Crystal	Symmetry	Case	Functional	Remark	Result
hafnium zirconium titanium sulfide (HfZrTiS6)	Cm	2D sheet, 2-layer	HSE12s	doubtful: the run may have ended in a false, metastable or unconverged electronic or spin state	electron affinity (EA) 5.4 eV
Fe-Ga-Al compound Fe5Ga2Al	I4/mmm	-	r²SCAN	-	D(E) averaged from about 0.4 eV below to about 0.4 eV above EF 0.758 states/eV per atom; spin polarization near the Fermi level -51.10 %; maximum atom-resolved spin moment 2.628 μ_B
Co-Cu-Sn-Bi compound CoCuSnBi	P3m1	(11-20) slab, slab thickness = 4.1 Å	HSE	-	work function 4.4 eV
Cr-Fe compound Cr7Fe	R-3m	-	r²SCAN	-	D(E) averaged from about 0.4 eV below to about 0.4 eV above EF 0.766 states/eV per atom; spin polarization near the Fermi level 20.45 %; maximum atom-resolved spin moment 2.254 μ_B
titanium tantalum niobium carbide (TiTaNb2C3)	R3m	-	r²SCAN	-	ΔEf -0.8 eV/atom
Ge6 S4 Se1 Sn2 Te3	Cm	-	GGA-PBEsol	-	mean interatomic distance between selenium and its 3 nearest neighbouring atoms 2.665 Å; mean interatomic distance between tellurium and its 3 nearest neighbouring atoms 2.818 Å
As3 Ga1 In7 P5	P3m1	V(P)^{0} (site 2 of 5), 48 atoms per supercell	GGA-PBEsol	doubtful	total magnetic moment per cell 0.102 μ_B; maximum atom-resolved spin moment 0.008 μ_B
hafnium tin platinum sulfide (HfSnPt2S8)	P1	Cu(i)^{0}, 24 atoms per supercell	r²SCAN+D3(BJ)	-	computed largest energy gap near the Fermi level 0.927 eV; computed E_gap (HOMO-LUMO) 0.000 eV